Calculated properties

formula  symmetry  theory  remark  ΔH_mix relative to Sr4CaO5 (I4/m) and Ba4CaO5 (I4/m) [meV/atom]
Ba3SrCaO5  Cm  GGA-PBEsol  doubtful: the cell and its end members may not have kept one structure  13.73